HSE06, intrinsic part, bands filled at 300 K gives AuPbSb (P63/mmc) a spin Hall conductivity σSH from the HSE06 hybrid functional of 24 ħ/e S/cm and a SHC for spin along the spin-current direction (HSE06) of 141 ħ/e S/cm. HSE06, intrinsic part, bands filled at 300 K gives KPtAs (P213, No. 198) a spin Hall conductivity σSH from the HSE06 hybrid functional of 302 ħ/e S/cm and a SHC for spin along the spin-current direction (HSE06) of 19 ħ/e S/cm. HSE06, intrinsic part, bands filled at 300 K predicts that half-Heusler HfIrAs has a spin Hall conductivity σSH from the HSE06 hybrid functional of 7 ħ/e S/cm and a SHC for spin along the spin-current direction (HSE06) of 0 ħ/e S/cm. HSE06, intrinsic part, bands filled at 300 K predicts that BaPb2Bi2 (R-3m, No. 166) has a spin Hall conductivity σSH from the HSE06 hybrid functional of 44 ħ/e S/cm and a SHC for spin along the spin-current direction (HSE06) of 65 ħ/e S/cm.